Computed values

- L10 NiFe in P4/mmm: r2SCAN+DMFT at 600 K with a fixed double counting, paramagnetic paramagnetic DMFT band gap 0.0 eV, largest unscreened (instantaneous) local moment along one axis within DMFT 2.47 μB, long-time μ_loc (DMFT) 2.00 μB
- MnRhAs in P-62m: PBEsol+DMFT at 600 K with a fixed double counting, paramagnetic paramagnetic DMFT band gap 0.0 eV, largest unscreened (instantaneous) local moment along one axis within DMFT 3.74 μB, largest long-lived local moment of the paramagnet along a single axis from dynamical mean-field theory 3.60 μB
- Ti2VC3 in P-3m1, double counting: fixed, bands: r2scan, kelvin: 600: r2SCAN+DMFT at 600 K with a fixed double counting, paramagnetic paramagnetic DMFT band gap 0.0 eV, correlation-induced mass enhancement calculated with DMFT 1.14, γ_DMFT per f.u. 5.6 mJ/(mol K²), largest long-lived local moment of the paramagnet along a single axis from dynamical mean-field theory 0.13 μB, largest unscreened (instantaneous) local moment along one axis within DMFT 1.70 μB
- Cr2AgS4 in Fd-3m: PBEsol+DMFT at 600 K with a fixed double counting, paramagnetic paramagnetic DMFT band gap 0.0 eV, largest unscreened (instantaneous) local moment along one axis within DMFT 3.25 μB, largest long-lived local moment of the paramagnet along a single axis from dynamical mean-field theory 2.99 μB
- Al2Fe3Ge in P-3m1, double counting: fixed, bands: pbesol, kelvin: 600: PBEsol+DMFT at 600 K with a fixed double counting, paramagnetic paramagnetic DMFT band gap 0.0 eV, correlation-induced mass enhancement calculated with DMFT 1.59, γ_DMFT per f.u. 27.4 mJ/(mol K²), largest long-lived local moment of the paramagnet along a single axis from dynamical mean-field theory 0.49 μB, largest unscreened (instantaneous) local moment along one axis within DMFT 1.74 μB
- Ti5MgN6 in C2/m: r2SCAN+DMFT at 600 K with a fixed double counting, paramagnetic paramagnetic DMFT band gap 0.0 eV, correlation-induced mass enhancement calculated with DMFT 1.17, γ_DMFT per f.u. 11.4 mJ/(mol K²), largest unscreened (instantaneous) local moment along one axis within DMFT 1.42 μB, largest long-lived local moment of the paramagnet along a single axis from dynamical mean-field theory 0.11 μB
- Ni2Fe3 in P4/mmm: r2SCAN+DMFT at 600 K with a fixed double counting, paramagnetic paramagnetic DMFT band gap 0.0 eV, largest unscreened (instantaneous) local moment along one axis within DMFT 2.46 μB, long-time μ_loc (DMFT) 2.00 μB
- Cr2Nb2C3 in P4/mmm, double counting: fixed, bands: pbesol, kelvin: 600: PBEsol+DMFT at 600 K with a fixed double counting, paramagnetic paramagnetic DMFT band gap 0.0 eV, correlation-induced mass enhancement calculated with DMFT 1.68, γ_DMFT per f.u. 19.2 mJ/(mol K²), largest long-lived local moment of the paramagnet along a single axis from dynamical mean-field theory 0.78 μB, largest unscreened (instantaneous) local moment along one axis within DMFT 2.188 μB